Crystal & Symmetry & Functional & V/N [A^3/atom] \\
\hline
rhombohedral ZnSrC2O6 & R-3, No. 148 & HSE & 12 \\